First-principles data

Calculations on ordered Cd0.25Zn0.75Se0.5Te0.5 (R3m) with SCAN+rVV10 yield a calculated smallest direct gap of 0.324 eV.
Calculations on CdRbSb (P63/mmc) (at the lattice parameters of CsCdSb) with DFT-HSE06 yield a calculated smallest direct gap of 0.483 eV.